First-principles data

When a zinc-on-aluminum substitution (6-fold site) in Al2MgO4 (Imma) (substitution level 1/8) is calculated with DFT-PBE, the total spin moment m_s of the cell is 1 μ_B and the maximum site-projected spin moment is 0.128 μ_B. We ran DFT (LDA) on a bismuth-on-germanium substitution in GeMg2O6Ti (R3) (substitution level 1/4) and found that its total spin moment m_s of the cell is 1 μ_B and its maximum site-projected spin moment is 0.203 μ_B. We ran r2SCAN+D3(BJ) on a neutral missing sodium atom in beta-BH4Na (P4_2/nmc) (calculated in a cell of 24 atoms) and found that its total spin moment m_s of the cell is 1 μ_B and its maximum site-projected spin moment is 0.076 μ_B. We ran DFT (LDA) on a neutral aluminum-on-antimony antisite defect in zinc-blende AlSb (calculated in a cell of 32 atoms) and found that its total spin moment m_s of the cell is 0.077 μ_B and its maximum site-projected spin moment is 0.004 μ_B. When a neutral missing indium atom in AlGaIn2O6 (P-6m2) (calculated in a cell of 30 atoms) is calculated with DFT-PBEsol, the total spin moment m_s of the cell is 3.001 μ_B and the maximum site-projected spin moment is 0.299 μ_B. We ran DFT-PBE on a neutral missing antimony atom in half-Heusler NiSbSc (calculated in a cell of 48 atoms) (remark: doubtful: the moment doesn't fit the electron count, so bands are partly filled on this k-mesh) and found that its total spin moment m_s of the cell is 0.741 μ_B and its maximum site-projected spin moment is 0.069 μ_B. We ran BLYP on a neutral missing zinc atom (site 1 of 3) in MgO4Zn3 (P3m1) (calculated in a cell of 32 atoms) (remark: doubtful: the moment doesn't fit the electron count, so bands are partly filled on this k-mesh) and found that its total spin moment m_s of the cell is 1.749 μ_B and its maximum site-projected spin moment is 0.348 μ_B. We ran DFT (LDA) on a tin-on-aluminum substitution in AlCsO2 (Fd-3m) (substitution level 1/8) and found that its total spin moment m_s of the cell is 0.926 μ_B and its maximum site-projected spin moment is 0.595 μ_B. When a copper-on-zinc substitution in a sheet of Cl8MgMnZn2 (substitution level 1/6) is calculated with DFT-PBE (remark: doubtful: the moment doesn't fit the electron count, so bands are partly filled on this k-mesh), the total spin moment m_s of the cell is 15.43 μ_B and the maximum site-projected spin moment is 4.290 μ_B. We ran revPBE on a neutral Hf vacancy (site 1 of 3) in Hf3ZrO8 (P1) (24-atom cell) and found that its total spin moment m_s of the cell is 4 μ_B and its maximum site-projected spin moment is 0.814 μ_B. We ran DFT-PBEsol on a silicon-on-nitrogen substitution (site 2 of 7) in Al2N7Sc3Y2 (R3m) (Si doping level: 4.76%) (remark: doubtful) and found that its total spin moment m_s of the cell is 0.227 μ_B and its maximum site-projected spin moment is 0.047 μ_B. We ran DFT (LDA) on a chlorine-on-oxygen substitution in tetragonal scheelite BiO4V (I4_1/a) (Cl doping level: 3.12%) and found that its total spin moment m_s of the cell is 1 μ_B and its maximum site-projected spin moment is 0.954 μ_B. When the neutral hydrogen interstitial in ClIn (Cmcm) (calculated in a cell of 24 atoms) is calculated with DFT-PBE, the total spin moment m_s of the cell is 0.951 μ_B and the maximum site-projected spin moment is 0.205 μ_B. When a magnesium-on-aluminum substitution in AlGa2LuO6 (R3) (substitution level 1/4) is calculated with PBE+D3(BJ), the total spin moment m_s of the cell is 1 μ_B and the maximum site-projected spin moment is 0.092 μ_B. We ran DFT (r2SCAN) on a neutral missing indium atom in AlCu2InO4 (C2/m) (-0.5% biaxial strain in the (001) plane of the ordered structure, 32-atom supercell) and found that its total spin moment m_s of the cell is 3 μ_B and its maximum site-projected spin moment is 0.285 μ_B. When Sn substituting for As in InAlAsP (P3m1) (1 in 9) is calculated with hybrid DFT (HSE06) (remark: doubtful), the total spin moment m_s of the cell is 1 μ_B. We ran DFT-PBEsol on a carbon-on-nitrogen substitution (next to 3 Al and 1 Sc) in AlN2Sc (P3m1) (substitution level 1/18) and found that its total spin moment m_s of the cell is 0.997 μ_B and its maximum site-projected spin moment is 0.321 μ_B. When a copper-on-magnesium substitution in spinel MgO4Rh2 (Fd-3m) (substitution level 1/8) is calculated with B3LYP (remark: doubtful), the total spin moment m_s of the cell is 1 μ_B. When an arsenic-on-sulfur substitution (next to 3 Sn) in S2Se2SnZr (P3m1) (substitution level 1/8) is calculated with PBE+D3(BJ) (remark: doubtful: the moment doesn't fit the electron count, so bands are partly filled on this k-mesh), the total spin moment m_s of the cell is 0.894 μ_B and the maximum site-projected spin moment is 0.148 μ_B. We ran DFT-PBEsol on a neutral missing gallium atom (site 2 of 2) in Al2Ga2InN5 (R3m) (calculated in a cell of 30 atoms) (remark: doubtful: the moment doesn't fit the electron count, so bands are partly filled on this k-mesh) and found that its total spin moment m_s of the cell is 2.75 μ_B and its maximum site-projected spin moment is 0.439 μ_B. We ran DFT-PBE on a neutral missing selenium atom (site 5 of 6) in Hf3Se6Te2Zr (Pm) (calculated in a cell of 24 atoms) (remark: doubtful: the moment doesn't fit the electron count, so bands are partly filled on this k-mesh) and found that its total spin moment m_s of the cell is 1.109 μ_B and its maximum site-projected spin moment is 0.366 μ_B. When an aluminum-on-tin substitution in HfO6SnSr2 (C2/m) (substitution level 1/4) is calculated with DFT (r2SCAN), the total spin moment m_s of the cell is 0.914 μ_B and the maximum site-projected spin moment is 0.101 μ_B. When a neutral lithium-on-phosphorus antisite defect in BaLi4P2 (I4_1/amd) (calculated in a cell of 28 atoms) is calculated with DFT-PBE (remark: doubtful), the total spin moment m_s of the cell is 0.443 μ_B and the maximum site-projected spin moment is 0.084 μ_B. When a fluorine-on-oxygen substitution (site 2 of 6) in HgO8SSeZn (Pm) (substitution level 1/16) is calculated with DFT-PBEsol, the total spin moment m_s of the cell is 0.926 μ_B and the maximum site-projected spin moment is 0.175 μ_B. When Sb substituting for Si in Be2SiGeAs4 (I-4) (1 in 5) is calculated with DFT (LDA) (remark: doubtful), the total spin moment m_s of the cell is 0.000 μ_B and the maximum site-projected spin moment is 0.000 μ_B. When an antimony-on-magnesium substitution (site 2 of 2) in Mg2S5Zn3 (R3m) (substitution level 1/8) is calculated with AM05, the total spin moment m_s of the cell is 1 μ_B and the maximum site-projected spin moment is 0.516 μ_B. When a copper-on-manganese substitution in cubic perovskite F3KMn (Pm-3m) (Cu doping level: 25%) is calculated with LDA+U (remark: not the ground state), the total spin moment m_s of the cell is 14 μ_B and the maximum site-projected spin moment is 4.564 μ_B. When a carbon-on-arsenic substitution in AlAsGa2P2 (P3m1) (substitution level 1/4) is calculated with PBEsol+D3 (remark: doubtful), the total spin moment m_s of the cell is 0.000 μ_B and the maximum site-projected spin moment is 0.000 μ_B. When a neutral N vacancy (next to 1 Ge and 2 Si) in Ge3Si3N8 (R3) (28-atom cell) is calculated with DFT-PBEsol, the total spin moment m_s of the cell is 1 μ_B and the maximum site-projected spin moment is 0.192 μ_B. We ran mBJ on a neutral missing carbon atom in 3C-CGe (calculated in a cell of 32 atoms) (remark: doubtful) and found that its total spin moment m_s of the cell is 2 μ_B. When a tin-on-indium substitution in a sheet of InSe (substitution level 1/24) is calculated with DFT (LDA) (remark: doubtful), the total spin moment m_s of the cell is 0.500 μ_B and the maximum site-projected spin moment is 0.061 μ_B. When a nickel-on-cobalt substitution in C15 Co2Ta (substitution level 1/16) is calculated with DFT-PBE (remark: doubtful), the total spin moment m_s of the cell is 4.595 μ_B.